First-principles data

With DFT-r2SCAN, we obtain for copper beryllium oxide (Cu2Be2O5) (P21) a crystallographic density D_x of 4.64 g/cc, an energy above the convex hull of competing phases of 106 meV per atom, a cohesive energy E_c of 4.85 eV atom⁻¹ and a density of states at the Fermi level of 0.18 per eV per atom.

With DFT-PBEsol, we obtain for MoMnC (Fdd2) a maximum local magnetic moment of 1.60 Bohr magnetons, a magnetization of 0.00 T, an absolute spin polarisation at the Fermi level of 0.00 % and an energy change from FM to the most stable non-FM ordering of -20 meV per magnetic atom.

With DFT-r2SCAN, we obtain for the (112) surface of TiNbMn4SnSb (P4/mmm) a γ_surf of 1.22 J/m^2.

Calculations on Sr5La3Ga2V6O24 (Cm) with DFT-PBEsol yield a net magnetization of 0.17 μB per atom.

With r2SCAN+U, we obtain for Cu2SiO4 (I-42m) an E_f of -1.71 eV atom⁻¹.

Calculations on barium palladium molybdenum telluride (Ba2PdMoTe4) (P63/m) with DFT-r2SCAN yield a computed band-gap energy of 0.00 eV.

With DFT-r2SCAN, we obtain for Co3Ni (Pm-3n) a cell volume per atom of 10.8 Å³ per atom.

With DFT-r2SCAN, we obtain for K2ZnP (R-3m) a crystallographic density D_x of 1.93 g/cc, an energy above the convex hull of competing phases of 106 meV per atom and a cohesive energy E_c of 2.01 eV atom⁻¹.

Calculations on scandium indium nitride (Sc3InN4) (Amm2) with DFT-r2SCAN yield a crystallographic density D_x of 5.03 g/cc, an energy above the convex hull of competing phases of 172 meV per atom, a cohesive energy E_c of 5.69 eV atom⁻¹ and a density of states at the Fermi level of 0.11 per eV per atom.

With DFT-r2SCAN, we obtain for sodium vanadium oxide (NaV4O8) (I-4) a net magnetization of 0.38 μB per atom.

Calculations on diamond (carbon) with DFT-r2SCAN yield an E_f of 0.11 eV atom⁻¹. When it is measured, the formation enthalpy is 1.9 kJ/mol (diamond, 298 K, calorimetry).

With r2SCAN+U, we obtain for Mn2SiO5 (Pnnm) a computed direct band gap of 1.39 eV.

With G0W0@HSE06 with spin-orbit coupling, we obtain for lithium cadmium tin germanide (Li2CdSnGe) (Imma) (start: HSE06) a classification margin from one-shot GW of 0.51 eV, an E_inv (G0W0, negative for inverted bands) of -0.51 eV and a lasting inversion energy from one-shot GW of -0.51 eV.

Calculations on Mg3Ta2N4 (P2/m) with DFT-r2SCAN yield an E_f of -1.17 eV atom⁻¹.

With DFT-r2SCAN, we obtain for Rb6Ba14P6SI14 (P-3) an E_f of -1.77 eV atom⁻¹.

With r2SCAN+rVV10, we obtain for copper tantalum tungsten oxide (CuTaWO7) (C2/m) (remark: the magnetic order is undecided) a net magnetization of 0.19 μB per atom.

With DFT-r2SCAN, we obtain for gallium titanium oxide (Ga5TiO4) (P63/mmc) an E_f of -1.53 eV atom⁻¹.

Calculations on TbInZrS5 (Pnma) with DFT-r2SCAN yield a cell volume per atom of 22.3 Å³ per atom.

Calculations on Zn4GeSb4 (P-43m) with r2SCAN+D4 yield an E_f of 0.09 eV atom⁻¹.

Calculations on Fe7B3 (P63mc) with DFT-PBEsol yield a computed band-gap energy of 0.00 eV.

With r2SCAN+rVV10, we obtain for BiSbTe3 (P21/m) a net magnetization of 0.00 μB per atom.

With DFT-r2SCAN, we obtain for rhodium titanium nitride (RhTi4N3) (R-3m) a modulus of rigidity of 107.1 GPa and an elastic modulus of 282 GPa.

Calculations on LiMgZnCoMn2O8 (P43) with r2SCAN+U yield a crystallographic density D_x of 4.78 g/cc and an energy above the convex hull of competing phases of 25 meV per atom.

With DFT-r2SCAN, we obtain for copper zirconium ruthenium oxide (Cu2ZrRuO6) (P1) a cell volume per atom of 11.0 Å³ per atom.